With r2SCAN+rVV10, we obtain for a surface Ge atom (bonded to 3 Ge, and to As of the adsorbate; 0.7 Å below the adsorbate-free surface's top heavy atom) beside intact adsorbed AsH3 on clean Ge(100)-p(2×2) surface with asymmetric dimers (0.78 nm⁻² coverage) (remark: at best metastable, as a reacted form is lower) a shortest Ge–Ge bond length of 2.47 angstrom, a length of the longest germanium–germanium bond of 2.59 angstrom and a distance from surface Ge to the bonded As atom of the adsorbate of 2.53 angstrom.